formula  symmetry  theory  average volume per atom [Å³/atom]
Sc4Zn3Si  R-3m  PET-MAD-S 1.6 (machine-learned potential)  18.2
Nb3Ru  Fm-3m  HSE06  16.4